Simulation summary

With RPBE, we obtain for the (114) surface plane of ZrAl3-type InPd3 (#139) (remark: on (114), next to Pd) a RPBE energy barrier for H2S dissociation from the molecularly adsorbed state of 0.19 eV, a RPBE transition-state energy for H2S dissociation of -0.118 eV and a final-state energy EFS for H2S dissociation (adjacent fragments, RPBE) of -0.66 eV.
With RPBE, we obtain for the (11-21) surface plane of BNi6Si2 (#189) (remark: on the NiB side of (11−21), nearest to Ni) a RPBE energy barrier for H2S dissociation from the molecularly adsorbed state of 0.07 eV and a RPBE transition-state energy for H2S dissociation of -0.427 eV.
With RPBE, we obtain for the (11-21) surface plane of InNiPr (#189) (remark: on the PrNi side of (11−21), S next to Pr, H to Ni and Pr) a RPBE energy barrier for H2S dissociation from the molecularly adsorbed state of 0.03 eV and a RPBE transition-state energy for H2S dissociation of -0.30 eV.
Calculations on the (101) surface plane of GeNdPd2 (#62) with RPBE (remark: on (101), S nearest to Nd, H to Ge) yield a RPBE energy barrier for H2S dissociation from the molecularly adsorbed state of 0.07 eV and a RPBE transition-state energy for H2S dissociation of -0.366 eV.